Formula, Theory, Remark, Electronic contribution to the reaction energy [eV], Reaction Gibbs energy at 200 °C with all gaseous species at partial pressures of 1 bar [eV], Reaction Gibbs energy at 300 °C with all gaseous species at partial pressures of 1 bar [eV], Reaction Gibbs energy at 400 °C with all gaseous species at partial pressures of 1 bar [eV]
"deposition of solid Mo from gaseous Mo(C₆H₆)₂ and CH₃CH(CH₃)OH by Mo(C₆H₆)₂ + 6 CH₃CH(CH₃)OH → Mo + 6 CH₃C(CH₃)O + 6 C₂H₄, with all other species gaseous", rev-vdW-DF2, "this method missed its lab check, putting depositions too far uphill", 4.31, -1.07, -2.05, -3.03